DFT results

r²SCAN run on δ-TiN finished: strain ε of the best symmetry-retaining coincidence lattice with GaN(0001) = 6.4 %, area of the smallest interface cell matching the GaN(0001) substrate to within 2% = 132 Å², in-plane strain for the best simple symmetry-conserving match to (0001)-oriented GaN = 6.4 %, in-plane strain for the best simple epitaxial match to (0001)-oriented GaN = 6.4 %
r²SCAN run on Ti3N2 (space group R-3c) finished: strain ε of the best symmetry-retaining coincidence lattice with GaN(0001) = 6.6 %, area of the smallest interface cell matching the GaN(0001) substrate to within 2% = 167 Å², in-plane strain for the best simple symmetry-conserving match to (0001)-oriented GaN = 6.6 %, in-plane strain for the best simple epitaxial match to (0001)-oriented GaN = 6.6 %
r²SCAN run on strontium hafnium oxide (Sr2Hf7O16) (space group R-3, no. 148) finished: strain ε of the best symmetry-retaining coincidence lattice with GaN(0001) = 0.1 %, area of the smallest interface cell matching the GaN(0001) substrate to within 2% = 35 Å², in-plane strain for the best simple symmetry-conserving match to (0001)-oriented GaN = 0.1 %, in-plane strain for the best simple epitaxial match to (0001)-oriented GaN = 0.1 %
r²SCAN run on scandium aluminum nitride (Sc4AlN3) (space group P6_3/mmc, no. 194) finished: strain ε of the best symmetry-retaining coincidence lattice with GaN(0001) = 0.3 %, area of the smallest interface cell matching the GaN(0001) substrate to within 2% = 9 Å², in-plane strain for the best simple symmetry-conserving match to (0001)-oriented GaN = 0.3 %, in-plane strain for the best simple epitaxial match to (0001)-oriented GaN = 0.3 %